DFT results

hybrid DFT (HSE06) gives a scandium dopant on a zirconium site (Sc_{Zr}) in Zr2IrCo [P4/mmm] (sublattice concentration 1/16) (remark: not the ground state) a substitution energy of -0.32 eV. DFT (r2SCAN) predicts that Ti substituting for V (next to 1 Al, 7 Cr and 6 V) in V6Cr5Al [C2/m] (1 in 12) has a substitution energy of 0.36 eV. MACE-MPA-0 (machine-learned potential) predicts that P substituting for N (next to 3 Hf and 3 Sc) in Sc4Hf3TaN8 [R-3m] (1 in 16) has a substitution energy of 3.12 eV. DFT-PBEsol gives a gold dopant on a copper site (Au_{Cu}) in HfCu2 [P6/mmm] (sublattice concentration 1/24) a substitution energy of -0.56 eV. DFT-PBEsol predicts that an antimony dopant on a tin site (Sb_{Sn}) in Zr4NiSn [P4/mcc] (sublattice concentration 1/4) has a substitution energy of -0.47 eV. hybrid DFT (HSE06) gives As substituting for Ge in Ba5Ge2Bi [Fmmm] (1 in 8) a substitution energy of -1.39 eV. DFT-PBEsol predicts that a tellurium dopant on a sulfur site (Te_{S}) in Ag2CuSbS4 [I-42m] (sublattice concentration 1/16) has a substitution energy of 0.53 eV. DFT (r2SCAN) predicts that a lead dopant on a magnesium site (Pb_{Mg}) (next to 3 Mg, 3 Sn and 8 Y) in Mg3Y4Sn [R-3m] (sublattice concentration 1/12) has a substitution energy of -1.20 eV.